DFT results

Within DFT (r2SCAN), Sr3Al2TiO8 in P-3m1 is found to have an aluminum electric field gradient (Vzz) of -3.88 ×10²¹ V/m², an EFG asymmetry parameter η at the Al site of 0.00, a modulus of the aluminum nuclear quadrupole coupling e²Qq/h of 13.7 MHz, a highest-frequency Al NQR line of 4.12 MHz, a titanium electric field gradient (Vzz) of -1.21 ×10²¹ V/m² and an EFG asymmetry parameter η at the Ti site of 0.00.
BaZr2S4 in Cmcm was studied in DFT (r2SCAN), where its barium electric field gradient (Vzz) equals 5.91 ×10²¹ V/m², its EFG asymmetry parameter η at the Ba site equals 0.44, its modulus of the barium nuclear quadrupole coupling e²Qq/h equals 33.7 MHz, its highest-frequency Ba NQR line equals 17.4 MHz, its zirconium electric field gradient (Vzz) equals -3.42 ×10²¹ V/m² and its EFG asymmetry parameter η at the Zr site equals 0.78.
Within DFT (r2SCAN), CaAg2In in P63/mmc is found to have an indium electric field gradient (Vzz) of 16.9 ×10²¹ V/m², an EFG asymmetry parameter η at the In site of 0.00, a modulus of the indium nuclear quadrupole coupling e²Qq/h of 316 MHz and a highest-frequency In NQR line of 52.6 MHz.
Sr2Ni4GeAs3 in P-4m2 was studied in DFT (r2SCAN), where its strontium electric field gradient (Vzz) equals -1.48 ×10²¹ V/m², its EFG asymmetry parameter η at the Sr site equals 0.73, its modulus of the strontium nuclear quadrupole coupling e²Qq/h equals 10.9 MHz, its highest-frequency Sr NQR line equals 1.74 MHz, its germanium electric field gradient (Vzz) equals -13.2 ×10²¹ V/m² and its EFG asymmetry parameter η at the Ge site equals 0.00.
Co2Ni3Pt4 in C2/m was studied in DFT (r2SCAN), where its cobalt electric field gradient (Vzz) equals 2.45 ×10²¹ V/m², its EFG asymmetry parameter η at the Co site equals 0.89, its modulus of the cobalt nuclear quadrupole coupling e²Qq/h equals 24.9 MHz and its highest-frequency Co NQR line equals 4.88 MHz.
BaLuCuS3 in Cmcm was studied in DFT (r2SCAN), where its barium electric field gradient (Vzz) equals -3.18 ×10²¹ V/m², its EFG asymmetry parameter η at the Ba site equals 0.59, its modulus of the barium nuclear quadrupole coupling e²Qq/h equals 18.2 MHz, its highest-frequency Ba NQR line equals 9.59 MHz, its lutetium electric field gradient (Vzz) equals 3.45 ×10²¹ V/m² and its EFG asymmetry parameter η at the Lu site equals 0.20.
Within DFT (r2SCAN), Y4Pd12Ga in Im-3m is found to have an yttrium electric field gradient (Vzz) of 0.15 ×10²¹ V/m², an EFG asymmetry parameter η at the Y site of 0.00 and a gallium electric field gradient (Vzz) of 0.00 ×10²¹ V/m².
Within DFT (r2SCAN), YSc4In15 in P4/mmm is found to have an yttrium electric field gradient (Vzz) of 1.40 ×10²¹ V/m² and an EFG asymmetry parameter η at the Y site of 0.00.
HfTiPdAu in P4mm was studied in DFT (r2SCAN), where its hafnium electric field gradient (Vzz) equals 8.27 ×10²¹ V/m², its EFG asymmetry parameter η at the Hf site equals 0.00, its modulus of the hafnium nuclear quadrupole coupling e²Qq/h equals 674 MHz, its highest-frequency Hf NQR line equals 144 MHz, its titanium electric field gradient (Vzz) equals 1.74 ×10²¹ V/m² and its EFG asymmetry parameter η at the Ti site equals 0.00.
Within r2SCAN+rVV10, AgClO4·H2O in Pbca is found to have a silver electric field gradient (Vzz) of -7.93 ×10²¹ V/m², an EFG asymmetry parameter η at the Ag site of 0.30, a chlorine electric field gradient (Vzz) of -0.49 ×10²¹ V/m², an EFG asymmetry parameter η at the Cl site of 0.91, a modulus of the chlorine nuclear quadrupole coupling e²Qq/h of 0.971 MHz and a highest-frequency Cl NQR line of 0.549 MHz.
Within r2SCAN+rVV10, CaEuI4 in P2/m is found to have a calcium electric field gradient (Vzz) of 0.30 ×10²¹ V/m², an EFG asymmetry parameter η at the Ca site of 0.07, a modulus of the calcium nuclear quadrupole coupling e²Qq/h of 0.294 MHz, a highest-frequency Ca NQR line of 0.063 MHz, a europium electric field gradient (Vzz) of 2.04 ×10²¹ V/m² and an EFG asymmetry parameter η at the Eu site of 0.72.
CaY2In3 in P4/mmm was studied in DFT (r2SCAN), where its calcium electric field gradient (Vzz) equals -0.22 ×10²¹ V/m², its EFG asymmetry parameter η at the Ca site equals 0.00, its modulus of the calcium nuclear quadrupole coupling e²Qq/h equals 0.212 MHz, its highest-frequency Ca NQR line equals 0.045 MHz, its yttrium electric field gradient (Vzz) equals 1.37 ×10²¹ V/m² and its EFG asymmetry parameter η at the Y site equals 0.00.